Computed values

compound; space group; theory; remark; elastic Debye temperature θ_D [K]
MgCd4S5; Imm2; PET-OMat-S (machine-learned potential); -; 238.9
B2Al3N3P2; R3m; PBEsol; -; 619.0
Y2Ru2Zn; Immm; PBEsol; -; 270.8
CaInGeH; P3m1; HISS; -; 319.7
LiGaSTe; Cc; r²SCAN; -; 246.6
LiRhTe2; P-3m1; PBEsol; -; 257.5
BaY2O4; Cmcm; PBEsol; -; 420.2
CuAl2AsS2; I-4m2; PBEsol; -; 388.9
YbWO4; Cmmm; PBEsol; 4f levels left out; 385.4
Pb4GeTe5; Immm; PBEsol; -; 197.4
GeHfO3; P21/m; r²SCAN; -; 373.7
InAl2PAs2; P3m1; r²SCAN; -; 361.9
Y4AsSb3; Cmmm; PBEsol; -; 285.3
SnGe8Si3; Pmm2; PET-MAD-S 1.6 (machine-learned potential); -; 336.4
BaZn2AgGa; I4mm; PET-OMAD-S (machine-learned potential); -; 181.4
PdTeSe4; P2/m; PET-OMAD-S (machine-learned potential); -; 183.2
Pd4Te; P-421c; PBEsol; -; 221.1
In6P5N; C222; PBEsol; -; 296.6
YFeB2O6; R-3; PBEsol; not the ground state; 608.9
Sr2IrH5; I4mm; PBEsol; -; 313.6
AgMnAlTe3; Cm; PBEsol; not the ground state; 174.3
MoGeO2; C2/m; LDA; -; 510.3
CuRh3Al4; Pmmm; PBEsol; -; 399.9
BaGa2Se2Te2; Cccm; PBEsol; -; 181.1